{"formula": "NH2/NH-terminated β-Si3N4(0001) (6.0 NH2/nm², 6.0 NH/nm²)", "case": "etch step (*N)2SiF2 + CHF3(g) → (*N)SiF3 + *N(CHF2) (CHF3 breaking the Si-N back bond; once the site has reacted with 1 HF; the site also has a dative bond to *NH2), cell area 1.50 nm²", "xc": "r2SCAN+rVV10", "new Si-F bond length in the product [Å]": 1.68, "new N-C bond length in the product [Å]": 1.42}